Compound  Space group  Theory  Remark  Volume [Å³ per atom]
InAl3As2P2  Pmm2  r²SCAN  -  23
Ca2Sn2Se3S  I4/mmm  GGA-PBEsol  -  25
BaMgBiF  P4/nmm  PET-MAD-S 1.6 (machine-learned potential)  -  27
KBaHgSb  F-43m  r²SCAN  -  36
Sc4Te3Se  Pm-3m  GGA-PBEsol  -  23
CrAlB  P2/m  HSE  -  11
CoAuAgSn2  P3m1  SevenNet-0 (machine-learned potential)  doubtful: it relaxed to a cell whose proportions differ from the given one's by over 8%  20
CaPd2NiGa4  R-3m  r²SCAN  -  17